Simulation summary

## In2Ga2STe3 in P3m1, +3% biaxial strain in the (0001) plane
r2SCAN+D3(BJ) results
strain energy Es: 13.84 meV per atom
direction-averaged in-plane stress σip (positive for tension): 2.287 GPa

## Sr₅Se₄Te in No. 71, +3.6% [001] uniaxial strain
BEEF-vdW results
strain energy Es: 7.138 meV per atom
tension-positive uniaxial stress: 1.931 GPa

## YAgSSe in No. 35, +2.25% [010] uniaxial strain
r2SCAN+D3(BJ)-ATM results
strain energy Es: 3.220 meV per atom
tension-positive uniaxial stress: 1.988 GPa

## Sr₂AgAuO₄ in No. 12, (100) in-plane biaxial strain of +0.5%
DFT (r2SCAN) results
strain energy Es: 0.315 meV per atom
direction-averaged in-plane stress σip (positive for tension): 0.656 GPa

## K₂Li₂TiSe₄ in No. 21, under +2.25% shear between [100] and [001]
vdW-DF results
strain energy Es: 0.539 meV per atom
shear stress τ: 0.262 GPa

## HfAuIn in No. 216, (001) in-plane biaxial strain of -1%
DFT (PBEsol) results
strain energy Es: 2.653 meV per atom
direction-averaged in-plane stress σip (positive for tension): -1.873 GPa

## SiGe₃O₈ in No. 81, (001) in-plane biaxial strain of -2.4%
MACE-MPA-0 (machine-learned potential) results
strain energy Es: 2.169 meV per atom
direction-averaged in-plane stress σip (positive for tension): -0.847 GPa

## KHS in P21/m, +2.4% biaxial strain in the (001) plane, other dimensions held
BEEF-vdW results
strain energy Es: 2.514 meV per atom
direction-averaged in-plane stress σip (positive for tension): 0.750 GPa

## In₄N₂PAs in No. 82, (001) in-plane biaxial strain of +1.5%
r2SCAN+rVV10 results
strain energy Es: 2.649 meV per atom
direction-averaged in-plane stress σip (positive for tension): 1.426 GPa

## MgCd₄S₅ in No. 160, -3.6% biaxial strain in (112̄0), no Poisson relaxation
DFT (PBEsol) results
strain energy Es: 28.31 meV per atom
direction-averaged in-plane stress σip (positive for tension): -5.544 GPa

## Zn2STe in R3m, +3% biaxial strain in the (10-10) plane, other dimensions held
DFT (r2SCAN) results
strain energy Es: 17.82 meV per atom
direction-averaged in-plane stress σip (positive for tension): 3.817 GPa

## Sr₂Ru₄Si₂AsP in No. 38, -3% [010] uniaxial strain
DFT (r2SCAN) results
remark: doubtful
strain energy Es: 13.43 meV per atom